DFT results

crystal & system & functional & remark & ideal coercive field from the steepest point of the switching energy profile, forward [MV/cm] & intrinsic Ec from the steepest slope of the path (backward) [MV/cm] \\
\hline
wurtzite GaN with Lu on 8.33% of the cation sites & (0001) film at +1% biaxial strain, one quasi-random Ga44Lu4N48 cell, uniform polarization reversal through the layered hexagonal structure & DFT (LDA) & the same calculation in r2SCAN+rVV10 missed its lab check; real films switch at far lower fields & 37.8 & 37.9 \\
Er-doped wurtzite AlN with Er on 4.17% of cation sites & 0 GPa, one Al46Er2N48 quasirandom supercell, spatially uniform +P to −P switching through P6_3/mmc & DFT (LDA) & the same calculation in r2SCAN+rVV10 missed its lab check; real films switch at far lower fields & 26.6 & 26.6 \\
Ge-doped polar orthorhombic ZrO2 (Pca2₁) with Ge on 6.25% of cation sites & (001) epitaxial film, biaxial strain of -3%, alloy modelled by one Zr30Ge2O64 SQS, spatially uniform switching by oxygen transit through the metal planes, via Pbcm & r²SCAN+rVV10 & this method missed its lab check; real films switch at far lower fields & 10.8 & 10.8 \\
polar orthorhombic (Pca21) Hf0.5Zr0.5O2 with La on 6.25% of the cation sites, Y on 6.25% of the cation sites and compensating vacancies on 3.12% of the O sites & stress-free, one quasi-random Hf14Zr14La2Y2O62 cell, uniform polarization reversal with oxygen crossing the cation planes, through Pbcm & DFT-r2SCAN & the same calculation in r2SCAN+rVV10 missed its lab check; real films switch at far lower fields & 18.3 & 31.6 \\
polar o-phase of Hf0.5Zr0.5O2 (space group Pca2_1) doped with Nb at 12.5% of cation sites and charge-balanced by vacancies on 3.12% of cation sites & unstressed, one Zr14Hf13Nb4O64 SQS, uniform polarization inversion, polar → tetragonal → reversed polar & r²SCAN+rVV10 & this method missed its lab check; the tetragonal structure is no minimum here, so the path may pass by others; real films switch at far lower fields & 12.0 & 9.7 \\
polar orthorhombic (Pca21) ZrO2 with Y on 6.25% of the cation sites and compensating vacancies on 1.56% of the O sites & (001) film at -3% biaxial strain, one quasi-random Zr30Y2O63 cell, uniform polarization reversal through the tetragonal structure & DFT-PBEsol & the same calculation in r2SCAN+rVV10 missed its lab check; real films switch at far lower fields & 8.8 & 7.6 \\
wz-AlN:Sc (41.7 at.% of cations) with Sc in unbroken [0001] columns & free of stress, Al28Sc20N48 per cell, coherent 180° polarization switching through the hexagonal layered form & DFT-PBEsol & the same calculation in r2SCAN+rVV10 missed its lab check; real films switch at far lower fields & 7.2 & 7.2 \\
polar orthorhombic (Pca21) ZrO2 with Gd on 6.25% of the cation sites and Ta on 6.25% of the cation sites & unstressed, one Zr28Gd2Ta2O64 SQS, uniform polarization inversion, polar → tetragonal → reversed polar & DFT-PBEsol & the same calculation in r2SCAN+rVV10 missed its lab check; probably an upper bound; real films switch at far lower fields & 10.3 & 9.2 \\
vacancy-compensated Ba-doped Pca2₁ HfO2, Ba on 3.12% of cation sites and vacancies on 1.56% of O sites & -1% biaxially strained (001) film, disorder represented by a single Hf31BaO63 SQS, concerted polarization flip along the tetragonal pathway & DFT-PBEsol & the same calculation in r2SCAN+rVV10 missed its lab check; real films switch at far lower fields & 16.8 & 9.1 \\
vacancy-compensated Mg-doped Pca2₁ HfO2, Mg on 3.12% of cation sites and vacancies on 1.56% of O sites & (111) epitaxial film, biaxial strain of 0%, alloy modelled by one Hf31MgO63 SQS, spatially uniform switching by oxygen transit through the metal planes, via Pbcm & DFT-PBEsol & the same calculation in r2SCAN+rVV10 missed its lab check; real films switch at far lower fields & 18.4 & 17.6 \\
polar orthorhombic (Pca21) HfO2 & (001) film at 0% biaxial strain, uniform polarization reversal through the tetragonal structure & r²SCAN+rVV10 & this method missed its lab check; real films switch at far lower fields & 19.0 & 19.1 \\
vacancy-compensated Cd-doped Pca2₁ HfO2, Cd on 6.25% of cation sites and vacancies on 3.12% of O sites & zero stress, single Hf30Cd2O62 SQS, homogeneous polarization switching via Pbcm, O ions crossing the cation planes & DFT-PBEsol & the same calculation in r2SCAN+rVV10 missed its lab check; real films switch at far lower fields & 18.9 & 18.9 \\
polar orthorhombic (Pca21) Hf0.5Zr0.5O2 with Gd on 6.25% of the cation sites and compensating vacancies on 1.56% of the O sites & (111) film at +1% biaxial strain, one quasi-random Hf15Zr15Gd2O63 cell, uniform polarization reversal through the tetragonal structure & DFT-r2SCAN & the same calculation in r2SCAN+rVV10 missed its lab check; the tetragonal structure is distorted; real films switch at far lower fields & 14.2 & 9.8 \\
orthorhombic Pca2_1 ZrO2 with La and Ge on 6.25% and 3.12% of the cation sites and compensating V_O on 1.56% of the O sites & fully relaxed at zero stress, one Zr29La2GeO63 special quasirandom structure, uniform switching path that exchanges the polar and spacer layers & DFT-PBEsol & the same calculation in r2SCAN+rVV10 missed its lab check; includes an atom's hop to another site; real films switch at far lower fields & 12.1 & 6.5 \\
HfO2:(Nb,N) in the polar Pca2₁ phase, 3.12% cation-site Nb and 1.56% anion-site N & unstressed, one Hf31NbO63N SQS, uniform polarization inversion, polar → tetragonal → reversed polar & DFT (LDA) & the same calculation in r2SCAN+rVV10 missed its lab check; real films switch at far lower fields & 18.4 & 18.9 \\
wurtzite AlN doped with Hf (12.5% of cation sites), charge-compensated by cation vacancies (4.17% of cation sites) & 0 GPa, one Al40Hf6N48 quasirandom supercell, spatially uniform +P to −P switching through P6_3/mmc & r²SCAN+rVV10 & this method missed its lab check; real films switch at far lower fields & 19.5 & 19.3 \\
Ce-doped polar orthorhombic ZrO2 (Pca2₁) with Ce on 6.25% of cation sites & -3% biaxially strained (111) film, disorder represented by a single Zr30Ce2O64 SQS, concerted polarization flip, polar and spacer layers exchanging roles & DFT-r2SCAN & the same calculation in r2SCAN+rVV10 missed its lab check; real films switch at far lower fields & 7.9 & 7.9 \\
wurtzite Al0.75Sc0.25N with La on 8.33% of the cation sites & (0001) film at 0% biaxial strain, one quasi-random Al32Sc12La4N48 cell, uniform polarization reversal through the layered hexagonal structure & r²SCAN+rVV10 & this method missed its lab check; real films switch at far lower fields & 29.2 & 28.1 \\
orthorhombic Pca2_1 HfO2 with Al and Sc on 6.25% and 6.25% of the cation sites and compensating V_O on 3.12% of the O sites & unstressed, one Hf28Al2Sc2O62 SQS, uniform polarization inversion, polar → tetragonal → reversed polar & r²SCAN+rVV10 & this method missed its lab check; the tetragonal structure is distorted; real films switch at far lower fields & 11.7 & 31.7 \\
vacancy-compensated Ba-doped Pca2₁ ZrO2, Ba on 3.12% of cation sites and vacancies on 1.56% of O sites & +1% biaxially strained (001) film, disorder represented by a single Zr31BaO63 SQS, concerted polarization flip along the tetragonal pathway & DFT (LDA) & the same calculation in r2SCAN+rVV10 missed its lab check; the tetragonal structure is no minimum here, so the path may pass by others; real films switch at far lower fields & 9.1 & 3.1 \\
vacancy-compensated Sc-doped Pca2₁ Hf0.5Zr0.5O2, Sc on 6.25% of cation sites and vacancies on 1.56% of O sites & -1% biaxially strained (001) film, disorder represented by a single Hf15Zr15Sc2O63 SQS, concerted polarization flip along the tetragonal pathway & DFT (LDA) & the same calculation in r2SCAN+rVV10 missed its lab check; real films switch at far lower fields & 11.0 & 10.6 \\
vacancy-compensated Ga-doped Pca2₁ Hf0.5Zr0.5O2, Ga on 6.25% of cation sites and vacancies on 1.56% of O sites & unstressed, one Hf15Zr15Ga2O63 SQS, uniform polarization inversion, polar → tetragonal → reversed polar & DFT-r2SCAN & the same calculation in r2SCAN+rVV10 missed its lab check; the tetragonal structure is distorted; real films switch at far lower fields & 8.1 & 4.7 \\
polar orthorhombic (Pca21) HfO2 with La on 6.25% of the cation sites and Nb on 6.25% of the cation sites & stress-free, one quasi-random Hf28La2Nb2O64 cell, uniform polarization reversal through the tetragonal structure & DFT-r2SCAN & the same calculation in r2SCAN+rVV10 missed its lab check; the tetragonal structure is distorted; real films switch at far lower fields & 14.1 & 14.3 \\
Ti-doped polar orthorhombic Hf0.5Zr0.5O2 (Pca2₁) with Ti on 6.25% of cation sites & (111) epitaxial film, biaxial strain of -1%, alloy modelled by one Hf15Zr15Ti2O64 SQS, spatially uniform switching by oxygen transit through the metal planes, via Pbcm & DFT-PBEsol & the same calculation in r2SCAN+rVV10 missed its lab check; real films switch at far lower fields & 15.0 & 15.2 \\
vacancy-compensated Lu-doped Pca2₁ Hf0.5Zr0.5O2, Lu on 12.5% of cation sites and vacancies on 3.12% of O sites & unstressed, one Hf14Zr14Lu4O62 SQS, uniform polarization inversion, polar → tetragonal → reversed polar & DFT-r2SCAN & the same calculation in r2SCAN+rVV10 missed its lab check; real films switch at far lower fields & 6.7 & 3.3 \\
Er-doped wurtzite GaN with Er on 8.33% of cation sites & 0 GPa, one Ga44Er4N48 quasirandom supercell, spatially uniform +P to −P switching through P6_3/mmc & DFT (LDA) & the same calculation in r2SCAN+rVV10 missed its lab check; real films switch at far lower fields & 36.2 & 36.3 \\
polar orthorhombic (Pca21) ZrO2 with Y on 12.5% of the cation sites and compensating vacancies on 3.12% of the O sites, with the dopants filling adjacent cation planes in turn, normal to the polar phase's b axis & stress-free, Zr28Y4O62 cell, uniform polarization reversal through the tetragonal structure & r²SCAN+rVV10 & this method missed its lab check; the polar phase is strongly distorted; includes an atom's hop to another site; real films switch at far lower fields & 4.9 & 5.4 \\
HfO2:(Y,F) in the polar Pca2₁ phase, 12.5% cation-site Y and 6.25% anion-site F & zero stress, single Hf28Y4O60F4 SQS, homogeneous polarization switching via Pbcm, O ions crossing the cation planes & DFT-r2SCAN & the same calculation in r2SCAN+rVV10 missed its lab check; real films switch at far lower fields & 18.7 & 17.9 \\
La-doped wurtzite Al0.67Sc0.33N with La on 12.5% of cation sites & 0 GPa, one Al26Sc16La6N48 quasirandom supercell, spatially uniform +P to −P switching through P6_3/mmc & DFT-PBEsol & the same calculation in r2SCAN+rVV10 missed its lab check; real films switch at far lower fields & 15.9 & 17.8 \\
Ga-doped wurtzite Al0.75Sc0.25N with Ga on 50% of cation sites & 0 GPa, one Ga24Sc12Al12N48 quasirandom supercell, spatially uniform +P to −P switching through P6_3/mmc & DFT-PBEsol & the same calculation in r2SCAN+rVV10 missed its lab check; real films switch at far lower fields & 22.1 & 22.0 \\
vacancy-compensated Ni-doped Pca2₁ HfO2, Ni on 3.12% of cation sites and vacancies on 1.56% of O sites & zero stress, single Hf31NiO63 SQS, homogeneous polarization switching via Pbcm, O ions crossing the cation planes & DFT (LDA) & the same calculation in r2SCAN+rVV10 missed its lab check; real films switch at far lower fields & 17.5 & 17.5 \\
vacancy-compensated Yb-doped Pca2₁ HfO2, Yb on 12.5% of cation sites and vacancies on 3.12% of O sites & fully relaxed at zero stress, one Hf28Yb4O62 special quasirandom structure, uniform switching path that exchanges the polar and spacer layers & DFT (LDA) & the same calculation in r2SCAN+rVV10 missed its lab check; real films switch at far lower fields & 7.8 & 3.8 \\